Simulation summary

AgCo₂O₄ (silver cobalt oxide) [P2/m]
functional: DFT-r2SCAN
enthalpy of formation: -1.01 eV/atom

Bi2CrV2WO14 [P-1]
functional: r²SCAN+rVV10
enthalpy of formation: -2.05 eV/atom

CrPdP (chromium palladium phosphide) [P6̄2m]
functional: DFT-PBEsol
enthalpy of formation: -0.37 eV/atom

CaPTe₃ [R3̄]
functional: r²SCAN+rVV10
enthalpy of formation: -0.68 eV/atom

Ra-Pt-Au compound Ra₂PtAu₂ [Cmcm]
functional: DFT-r2SCAN
enthalpy of formation: -0.72 eV/atom

AgHgRu₂O₇ (silver mercury ruthenium oxide) [Imma]
functional: DFT-r2SCAN
enthalpy of formation: -0.80 eV/atom

Ba₂CaB₂O₆ [C2/m]
functional: PBE0
enthalpy of formation: -2.97 eV/atom

GaLi₃GeSe₅ [Cc]
functional: r²SCAN+rVV10
enthalpy of formation: -0.94 eV/atom

ThIrGe [P63/mmc]
functional: DFT-r2SCAN
enthalpy of formation: -0.97 eV/atom

Cs₂HfSe₃ (cesium hafnium selenide) [C2/m]
functional: r²SCAN+rVV10
enthalpy of formation: -1.54 eV/atom

W₁₈O₅₃ (tungsten oxide) [P1̄]
functional: DFT-r2SCAN
enthalpy of formation: -2.29 eV/atom

V2O5 [C2/m]
functional: r²SCAN+U+rVV10
enthalpy of formation: -2.22 eV/atom
measured: V2O5 (Pmmn): formation enthalpy = -1558 kJ/mol (298 K)